Within a mean-field microkinetic model on RPBE//rev-vdW-DF2 (worse than guessing on published processes), thermal ALD of ScSi on Sc/Si-terminated ScSi(010) (axes c < a < b) from Sc(Me-amd)3, then SiH3N(CH3)2 (doses: 10 Pa for 2 s then 100 Pa for 10 s, with 5 s purges, Me-amd: N,N'-dimethylacetamidinate) (remark: this model missed its lab check; the model has no silicide that is richer in Si; the model has no sink for the precursor's carbon, so any that stays limits growth; no growth of ScSi; that may be false, as this functional puts deposition too far uphill) is found to have a net Sc growth per cycle (100 °C) of 0.00 atoms/nm² and a net Sc growth per cycle (200 °C) of 0.00 atoms/nm².